According to r²SCAN ΔSCF on r²SCAN+rVV10 geometries, a surface Si atom (bonded to 3 Si, and to C of the adsorbate; 0.1 Å above the adsorbate-free surface's top heavy atom) beside reacted CO (inserted into a surface Si-Si bond) on unpassivated Si(111) surface in the 2×2 adatom–rest-atom structure (coverage 0.65 per nm²) (remark: the real surface's full reconstruction is left out; other products may be lower) has a Si 2p3/2 BE (vs. E$_{vac}$ of the adsorbate-free surface, one-point calibration to experiment) of 104.55 eV, a silicon 2p3/2 core-electron binding energy shift (ΔCEBE) from the same level in the substrate of 0.48 eV, an initial-state Si 2p3/2 chemical shift referenced to the substrate signal of 0.68 eV and a relaxation contribution to the Si 2p3/2 chemical shift with respect to the substrate peak of -0.20 eV.

At the HSE06 ΔSCF on r²SCAN+rVV10 geometries level, a Si atom (bonded to 4 O, and to N of the surface) of intact adsorbed Si(OEt)4 on clean (0001) surface of β-Si$_3$N$_4$ (coverage 0.67 per nm²) (remark: its lab check passed, but had no case like this; the surface is metastable, as it has a lower form; partly dissociated, with a bond stretched by over 18%) shows a Si 2p3/2 BE (vs. E$_{vac}$ of the adsorbate-free surface, one-point calibration to experiment) of 108.66 eV and a silicon 2p3/2 core-electron binding energy shift (ΔCEBE) from the same level in the substrate of 1.85 eV.